Pca2₁ Hf₀.₅Zr₀.₅O₂ with 3.12% Zn on cation sites, compensated by vacancies on 1.56% of O sites, (001) film at -2% biaxial strain, one quasi-random Zr16Hf15ZnO63 cell, uniform polarization reversal with oxygen crossing the cation planes, through Pbcm | LDA (remark: not checked against measurements) | relative energy of the reversed state (initial state = 0, dopants not redistributed) 0.7 meV per formula unit | Ps = ΔP/2 along the c axis 65.7 μC/cm²
polar orthorhombic (Pca21) ZrO2 with Zn on 6.25% of the cation sites and Mo on 6.25% of the cation sites, stress-free, one quasi-random Zr28Zn2Mo2O64 cell, uniform polarization reversal through the tetragonal structure | LDA (remark: not checked against measurements; the tetragonal structure is distorted) | relative energy of the reversed state (initial state = 0, dopants not redistributed) -1.7 meV per formula unit | Ps = ΔP/2 along the c axis 55.6 μC/cm²
Pca2₁ HfO₂ with 3.12% Be on cation sites, compensated by vacancies on 1.56% of O sites, (111) film at +2% biaxial strain, one quasi-random Hf31BeO63 cell, uniform polarization reversal with the polar and spacer layers swapping roles | LDA (remark: not checked against measurements) | relative energy of the reversed state (initial state = 0, dopants not redistributed) -1.8 meV per formula unit | Ps = ΔP/2 along the c axis 44.7 μC/cm²